{"formula": "oxygen vacancy with incorporated nitrogen near the interface between amorphous HfO₂ and the amorphous InGaZn₄O₇ beneath it", "case": "distance from interface 1 into the amorphous HfO₂: 1.0 Å", "xc": "r²SCAN", "remark": "one site in one model; the glass itself may hold the carrier; includes a wider rearrangement of the stack; the same calculation in HSE06 missed its lab check", "transition level above valence band of amorphous InGaZn4O7 (+2/+1) [eV]": 1.10, "transition level above valence band of amorphous InGaZn4O7 (+1/-1) [eV]": 1.25}
{"formula": "interstitial O atom in the vicinity of the a-Al₂O₃/a-InGaZn₄O₇ interface", "case": "in the amorphous InGaZn₄O₇ layer, 0.6 Å away from interface 2, 0 state bound to 1 In + 1 O + 1 Zn, -2 state to 1 Al + 2 In + 1 Zn", "xc": "TASK", "remark": "one site in one model; a metastable level in HSE06; the glass itself may hold the carrier; not converged with the cell's size; the same calculation in HSE06 missed its lab check", "transition level above valence band of amorphous InGaZn4O7 (0/-1) [eV]": 0.65, "transition level above valence band of amorphous InGaZn4O7 (-1/-2) [eV]": 0.42}